Calculated properties

Crystal & Symmetry & Case & Method & Remark & Result \\
\hline
orthorhombic Ir$_3$Pd$_3$PtFe & Pmm2, #25 & parallel spin alignment & r²SCAN & - & density of states within about 0.4 eV of the Fermi level 0.969 states/eV per atom; spin polarisation near the Fermi level 3.41 %; largest spin moment on one atom 3.485 μB \\
CsPO2 & P3121 & - & PBEsol & - & calculated smallest direct gap 2.920 eV \\
GdInSe2 & R-3m & - & HSE06 & - & energy of formation -1.44 eV per atom \\
tetragonal W$_3$CrTa$_4$N$_4$ & I4mm, #107 & (001)-plane biaxial strain: -1.5% & HISS & - & volume 11.7 Å³ per atom \\
tetragonal Mn$_2$GdSi$_2$ & I4/mmm, #139 & (001)-plane biaxial strain: +0.8% & PBEsol+DMFT & - & largest lasting moment of a d shell in the paramagnet 1.878 μB; largest instantaneous moment of a d shell 2.577 μB \\
tetragonal Sn$_2$LaCsO$_6$ & P4/mmm, #123 & ε_[001] = -0.5%, uniaxial & r2SCAN+rVV10 & - & calculated smallest direct gap 2.036 eV \\
tetragonal NbRuBa$_2$O$_6$ & P4/mmm, #123 & P4/mmm-ordered, unlike-pair fraction 33% & r²SCAN & - & density of states within about 0.4 eV of the Fermi level 0.218 states/eV per atom; spin polarisation near the Fermi level -59.47 %; largest spin moment on one atom 0.889 μB; energy relative to the Fm-3m order 34.66 meV/atom \\
tetragonal Pt$_6$IrFe & I4/mmm, #139 & - & PET-OMat-S (machine-learned potential) & - & volume 15.1 Å³ per atom \\
tetragonal GaZn$_4$Cu$_5$ & P4/mmm, #123 & - & HISS & - & density of states within about 0.2 eV of the Fermi level 0.183 states/eV per atom \\
monoclinic CrRbS$_2$ & C2/c, #15 & - & r2SCANh & - & largest spin moment on one atom 2.624 μB \\
orthorhombic Cu$_7$Rh$_2$ & Fmmm, #69 & - & r²SCAN & - & bulk modulus 184 GPa \\
HgCr2O4 & I41/amd & - & evGW0@r2SCAN & - & calculated band gap 1.91 eV \\
GeS2 & P42/nmc & at 3 GPa & HSE06+D3 & - & calculated smallest direct gap 2.625 eV; hole mass (harmonic mean over directions) 1.103 m_e \\
hexagonal Co$_3$Mn$_2$Ge & P6$_3$/mmc, #194 & - & SevenNet-0 (machine-learned potential) & - & energy of formation -0.07 eV per atom \\
monoclinic TlAgRb$_2$F$_6$ & C2/m, #12 & ε_[100] = -2%, uniaxial & r²SCAN & - & volume 18.1 Å³ per atom \\
Ba3V2O8 & R-3m & +1% uniaxial strain along [1-100] & rMGGAC & doubtful: the differences between the cells may be largely numerical noise or rounding & median energy of the optical transitions 8.050 eV \\